Simulation summary

barium trisulfide (100) (space group Aea2), 13.7 Å film by DFT-HSE06 -> mean distance to the nearest neighbour 2.328 Å, distance between the film's outermost nuclei 12.36 Å, shortest distance between two atoms 2.065 Å
AlGa3La (100) (space group I4mm), 11.2 Å film by DFT-r2SCAN -> mean distance to the nearest neighbour 2.719 Å, distance between the film's outermost nuclei 9.323 Å, shortest distance between two atoms 2.496 Å
Hg5Mn2 (100) (space group P4/mbm), 4.9 Å film by DFT-r2SCAN -> mean distance to the nearest neighbour 2.831 Å, distance between the film's outermost nuclei 4.661 Å, shortest distance between two atoms 2.795 Å
AuKCl2 (11-20) (space group P6_3/mmc), 7.4 Å film by DFT-r2SCAN -> mean distance to the nearest neighbour 2.471 Å, distance between the film's outermost nuclei 4.785 Å, shortest distance between two atoms 2.268 Å
AlPd8Fe2 (001) (space group C2/m), 17.4 Å film by DFT-PBEsol -> mean distance to the nearest neighbour 2.599 Å, distance between the film's outermost nuclei 16.60 Å, shortest distance between two atoms 2.464 Å
Sr2PdCuAs4, (110) film, about 8 Å thick (on the ordered crystal's own axes), with Ni for the outermost Pd by DFT-PBEsol -> mean distance to the nearest neighbour 2.554 Å, height between the outermost atoms 6.484 Å, distance from a replaced site to the nearest atom of the rest of the film 2.241 Å
K3Na3Bi2 (space group P3m1), (11-20) surface, 5.6 Å film by DFT-HSE06 -> mean distance to the nearest neighbour 3.277 Å, distance between the film's outermost nuclei 3.881 Å, shortest distance between two atoms 3.009 Å
NbTi (110) (space group I4/mmm), 8.2 Å film by DFT-r2SCAN -> mean distance to the nearest neighbour 2.737 Å, distance between the film's outermost nuclei 6.343 Å, shortest distance between two atoms 2.710 Å
LiCrSe2, (11-20) film, about 7 Å thick ({110} on the underlying cubic axes), with Cu for the outermost Li by DFT-PBEsol -> mean distance to the nearest neighbour 2.399 Å, height between the outermost atoms 5.745 Å, distance from a replaced site to the nearest atom of the rest of the film 2.307 Å
ZnHg4Se2Te3 (100) (space group Imm2), 4.4 Å film by DFT-r2SCAN -> mean distance to the nearest neighbour 2.620 Å, distance between the film's outermost nuclei 3.014 Å, shortest distance between two atoms 2.369 Å
Pt5YMg4 (110) (space group P4/mmm), 9.4 Å film by DFT-r2SCAN -> mean distance to the nearest neighbour 2.710 Å, distance between the film's outermost nuclei 7.676 Å, shortest distance between two atoms 2.632 Å
Ag2CuAl2 (space group R3m), (11-20) surface, 8.6 Å film by DFT-r2SCAN -> mean distance to the nearest neighbour 2.591 Å, distance between the film's outermost nuclei 7.254 Å, shortest distance between two atoms 2.410 Å
InIr2Ca2 (100) (space group P4/mbm), 13.7 Å film by DFT-r2SCAN -> mean distance to the nearest neighbour 2.696 Å, distance between the film's outermost nuclei 12.98 Å, shortest distance between two atoms 2.404 Å
AuAsTe4 (010) (space group C2/m), 6.3 Å film by DFT-r2SCAN -> mean distance to the nearest neighbour 2.723 Å, distance between the film's outermost nuclei 4.192 Å, shortest distance between two atoms 2.596 Å
Be2SeTe (110) (space group I-42d), 7.6 Å film by DFT-HSE06 -> mean distance to the nearest neighbour 2.228 Å, distance between the film's outermost nuclei 6.141 Å, shortest distance between two atoms 2.135 Å
BiCa4Te2I (100) (space group I4/mmm), 15.8 Å film by DFT-HSE06 -> mean distance to the nearest neighbour 3.135 Å, distance between the film's outermost nuclei 13.32 Å, shortest distance between two atoms 3.049 Å
Ba8Sr6Ir (space group R-3), (11-20) surface, 11.4 Å film by DFT-r2SCAN -> mean distance to the nearest neighbour 3.675 Å, distance between the film's outermost nuclei 10.75 Å, shortest distance between two atoms 2.945 Å
Tl2ZrSe3 (space group P21/m), (010) surface, 6.0 Å film by DFT-HSE06 -> mean distance to the nearest neighbour 2.671 Å, distance between the film's outermost nuclei 7.315 Å, shortest distance between two atoms 2.431 Å
Ni8P (100) (space group I4/mmm), 10.9 Å film by DFT-PBEsol -> mean distance to the nearest neighbour 2.367 Å, distance between the film's outermost nuclei 9.518 Å, shortest distance between two atoms 2.329 Å
XA-type AlFeMn2 (110), 6.0 Å film by DFT-PBEsol (remark: doubtful) -> mean distance to the nearest neighbour 2.381 Å, distance between the film's outermost nuclei 4.375 Å, shortest distance between two atoms 2.329 Å
Ti2TaGe (space group P4/mmm), (110) surface, 11.7 Å film by DFT-r2SCAN -> mean distance to the nearest neighbour 2.722 Å, distance between the film's outermost nuclei 9.985 Å, shortest distance between two atoms 2.672 Å
AlCu3 (10-10) (space group P6_3/mmc), 8.9 Å film by DFT-r2SCAN -> mean distance to the nearest neighbour 2.514 Å, distance between the film's outermost nuclei 7.253 Å, shortest distance between two atoms 2.484 Å
Ta4Nb5 (space group P-3m1), (10-10) surface, 4.0 Å film by DFT-r2SCAN -> mean distance to the nearest neighbour 2.609 Å, distance between the film's outermost nuclei 2.633 Å, shortest distance between two atoms 2.492 Å
Hf4InC2Sb (space group P-6m2), (11-20) surface, 6.7 Å film by DFT-r2SCAN -> mean distance to the nearest neighbour 2.369 Å, distance between the film's outermost nuclei 5.845 Å, shortest distance between two atoms 2.140 Å
Pd3Ir (100) (space group I4/mmm), 7.8 Å film by DFT-r2SCAN -> mean distance to the nearest neighbour 2.651 Å, distance between the film's outermost nuclei 5.872 Å, shortest distance between two atoms 2.602 Å
HfAgCuIn (space group F-43m), (110) surface, 13.8 Å film by DFT-r2SCAN -> mean distance to the nearest neighbour 2.736 Å
SnAgMg (110) (space group I4/mmm), 6.8 Å film by DFT-r2SCAN -> mean distance to the nearest neighbour 2.861 Å, distance between the film's outermost nuclei 4.861 Å, shortest distance between two atoms 2.788 Å
GaVHf, (100) thin film, about 9 Å thick (on the ordered crystal's own axes), with Si for the outermost Ga by DFT-PBEsol -> mean distance to the nearest neighbour 2.578 Å, height between the outermost atoms 7.276 Å, distance from a replaced site to the nearest atom of the rest of the film 2.503 Å
cadmium fluoride (110) (space group P4_2/mnm), 7.2 Å film by DFT-HSE06 -> mean distance to the nearest neighbour 2.176 Å, distance between the film's outermost nuclei 6.714 Å, shortest distance between two atoms 2.131 Å
SrSb2 (110) (space group P2_1/m), 6.4 Å film by DFT-r2SCAN -> mean distance to the nearest neighbour 2.973 Å, distance between the film's outermost nuclei 5.119 Å, shortest distance between two atoms 2.781 Å
Hf2ScN3 (10-10) (space group P-3m1), 13.7 Å film by DFT-r2SCAN -> mean distance to the nearest neighbour 2.153 Å, distance between the film's outermost nuclei 12.63 Å, shortest distance between two atoms 1.952 Å
Ti4TaAl5 (space group P4/mmm), (110) surface, 7.9 Å film by DFT-r2SCAN -> mean distance to the nearest neighbour 2.771 Å, distance between the film's outermost nuclei 6.030 Å, shortest distance between two atoms 2.758 Å